DFT results

We ran TASK on Si-site Zn near the a-SiO2/a-InGaZnO4 interface (interface 1, depth 1.1 Å into a-SiO2, 4 oxygen neighbors) (remark: one site in one model; includes a wider rearrangement of the stack; involves a charge at which the stack's own anions bond to each other; not converged with the cell's size; the same calculation in HSE06 missed its lab check) and found that its +1/0 trap level above the valence band edge of amorphous InGaZnO4 is 0.24 eV and its 0/-2 trap level above the valence band edge of amorphous InGaZnO4 is 0.03 eV.

We ran r²SCAN on Sn_Ga-H complex near the a-Al2O3/a-InGaZnO4 interface (depth in a-InGaZnO4 = 2.5 Å, relative to interface 2) (remark: one site in one model; one charge is only metastable; includes a wider rearrangement of the stack; the same calculation in HSE06 missed its lab check) and found that its +2/+1 trap level above the valence band edge of amorphous InGaZnO4 is 2.87 eV.

When Hf-site Zn near the a-HfO2/a-InGaZnO4 interface (interface 2, depth 1.3 Å into a-HfO2, 6 oxygen neighbors) is calculated with r²SCAN (remark: one site in one model; a metastable level in HSE06; the glass itself may hold the carrier; includes a wider rearrangement of the stack; involves a charge at which the stack's own anions bond to each other; the same calculation in HSE06 missed its lab check), the +2/+1 trap level above the valence band edge of amorphous InGaZnO4 is 0.65 eV, the +1/0 trap level above the valence band edge of amorphous InGaZnO4 is 0.76 eV and the 0/-1 trap level above the valence band edge of amorphous InGaZnO4 is 1.26 eV.